Calculated properties

Formula & Symmetry & Case & experiment & Functional & Remark & Surface energy [J m⁻²] \\
\hline
PtZnSn₂(10-10) surface & P-3m1 & 7.6 Å thick layer & - & PET-OMAD-S (machine-learned potential) & - & 0.82 \\
MgYRu & Cmcm & (010) surface, 13.6 Å film & - & PET-OMAD-S (machine-learned potential) & - & 1.24 \\
Cu₂ZrP₂(0001) surface & P-3m1 & 6.1 Å thick layer & - & LDA (VWN) & doubtful: it includes the strain energy of another functional's geometry & 0.90 \\
γ-TiCu(100) surface & P4/nmm & 4.6 Å thick layer & - & DFT (PBEsol) & - & 2.27 \\
PbSiC₂(11-20) surface & R3m & 6.8 Å thick layer & - & DFT (PBE) & - & 0.28 \\
Nb₂VSi₆(001) surface & C222 & 6.5 Å thick layer & - & DFT (PBEsol) & - & 2.42 \\
ordered W₀.₅Mo₀.₅Si₂(100) surface & C2/m & 11.7 Å thick layer & - & DFT (PBE) & doubtful: it includes the strain energy of another functional's geometry & 2.43 \\
phenacite-type Ge₃N₄(0001) surface & - & 4.6 Å thick layer & - & DFT (PBE) & doubtful: it includes the strain energy of another functional's geometry & 2.02 \\
ScAlO3 & R3c & (11-20) surface, 10.1 Å film & - & BLYP & doubtful: it includes the strain energy of another functional's geometry & 1.14 \\
WTiC₂(10-10) surface & R-3m & 4.4 Å thick layer & - & DFT-LDA & - & 4.05 \\
ScTaFe₂(110) surface & Fm-3m & 8.6 Å thick layer & - & LDA (VWN) & doubtful: it includes the strain energy of another functional's geometry & 2.58 \\
rutile (TiO₂) & - & (001)-oriented surface, 4.4 Å thick layer & TiO2 (rutile, P42/mnm): mean surface energy = 2.2 J/m² (anhydrous surface) & r2SCAN meta-GGA & doubtful: it includes the strain energy of another functional's geometry & 2.26 \\